Calculated properties

## Cs2RuF6 (I4/mmm)
r2SCAN shifted to the HSE06 gap results
static refractive index n(0): 1.54
ε<sub>inf</sub>: 2.38
index of refraction at 589 nm: 1.56
Δn(λ → ∞): 0.015
Δn at 589 nm: 0.016
direct absorption onset at α = 1 μm⁻¹: 4.16 eV

## Sr3Cu2Cd2P4 (P-3m1)
r2SCAN results
hole effective mass m<sub>h</sub>* in the (001) plane: 0.22 m_0
hole effective mass along [001]: 7.3 m_0

## monoclinic CsCrMoF<sub>6</sub> (#15)
r2SCAN+U results
magnetic moment: 0.00 μ_B/atom

## tetragonal Rb<sub>2</sub>CuCdF<sub>6</sub> (#123)
r2SCAN results
splitting between the top valence band and the next same-spin band: 1.38 eV

## cubic BiCu<sub>3</sub>Mn<sub>4</sub>O<sub>12</sub> (#204)
r2SCAN+U results
saturation magnetisation μ_0M_s: 0.60 T
spin polarization of the density of states at the Fermi level: 100 %

## Hf2FeAg (P4/mmm)
r2SCAN results
plasma frequency: 4.14 eV
Fermi velocity v<sub>F</sub> (rms): 4.03 ×10⁵ m/s
electrical resistivity times electron MFP: 12.4 ×10⁻¹⁶ Ω m²
lowest plasma frequency ω<sub>p</sub>: 2.93 eV
maximum plasma energy ħω_p: 4.62 eV
electrical resistivity times electron mean free path (ρ·λ) for transport along the best axis: 10.4 ×10⁻¹⁶ Ω m²

## triclinic RbLaHg<sub>2</sub>Br<sub>8</sub> (#2)
r2SCAN+rVV10 results
centroid of the occupied Hg 5d PDOS (E<sub>VBM</sub> = 0): -5.74 eV
occupation n_4p per Br atom: 5.5
centroid of the occupied Br 4p PDOS (E<sub>VBM</sub> = 0): -1.43 eV

## trigonal Sr<sub>2</sub>MgH<sub>6</sub> (#164)
r2SCAN shifted to the HSE06 gap results
direct absorption onset at α = 1 μm⁻¹: 4.33 eV
calculated excess of the optical onset over the energy gap: 0.60 eV
direct absorption onset at α = 10 μm⁻¹: 4.60 eV
direct absorption coefficient at 589 nm: 0.00 per μm
η<sub>max</sub> of an ideal 0.5 μm thick solar cell (direct transitions only): 0.0 %